First-principles data

At the BEEF-vdW level, the (001) surface of Co2PtNi8 (C2/m) (10.7 Å film) shows a net magnetic moment μ of 0.83 μB/atom.

At the HSE06 hybrid DFT level, Zr3NbC2N2 (R-3m, rhombohedral) shows an electronic DOS in a window of about ±0.2 eV centered on the Fermi energy of 0.276 states/eV per atom.

At the DFT (PBEsol) level, a (001) film of ZrTiSn (about 8 Å thick (on the ordered crystal's own axes), with Pb for the outermost Sn) shows an average distance from each atom to its closest neighbor of 2.797 Å, a thickness excluding van der Waals radii of 4.690 Å and a minimum distance d_min from a substitution site to any atom in the rest of the slab of 2.797 Å.

According to r2SCAN0, LiBa2Sr2Bi3O12 (Fmmm, orthorhombic) has a theoretical bandgap of 3.04 eV.

At the HSE06 hybrid DFT level, Li substituting for Pd (next to 4 Au, 7 Pd and 1 W) in WPd4Au (Pmmm) (1 in 24) shows a substitutional energy of -0.48 eV.

According to TM, CaRu2P2 (I4/mmm) has an electronic DOS in a window of about ±0.4 eV centered on the Fermi energy of 0.307 states/eV per atom.

At the BLYP level, CaNi2SiAs (I4mm) shows a theoretical bandgap of 0.00 eV.

According to HSE06 hybrid DFT, Sr5MgZn2 (Fmmm, orthorhombic) has an electronic DOS in a window of about ±0.4 eV centered on the Fermi energy of 0.918 states/eV per atom.